Simulation summary

formula  symmetry  method  remark  E_f [eV per atom]
Co2Ge3Ni5Si  P3m1  r²SCAN  doubtful: it includes the strain energy of another functional's geometry  -0.2
AuCuPtSc  Pmmm  optB88-vdW  doubtful: it includes the strain energy of another functional's geometry  -0.6